Crystal & Functional & Remark & Reaction energy for dissociation at 0 K [eV] \\
\hline
the gas-phase dissociation GaMe2(PH3)⁺ → GaMe2⁺ + PH3 & ωB97M-V//ωB97X-D3(BJ) & not checked against measurements & 0.92 \\